When Rb$_3$Mn$_2$Br$_7$ (P6$_3$) is calculated with HSE, the narrowing of the HSE06 gap on aligning the spins is 0.98 eV and the HSE06 gap with parallel spins is 3.64 eV.
When Mn(PO$_4$)F (P-1) is calculated with HSE, the narrowing of the HSE06 gap on aligning the spins is 0.07 eV and the HSE06 gap with parallel spins is 1.92 eV.
We ran HSE on Cs2MnCl4 (I4/mmm) and found that its narrowing of the HSE06 gap on aligning the spins is 0.93 eV and its HSE06 gap with parallel spins is 4.42 eV.
We ran HSE on K3FeF6 (I4/m) and found that its narrowing of the HSE06 gap on aligning the spins is 0.06 eV and its HSE06 gap with parallel spins is 5.32 eV.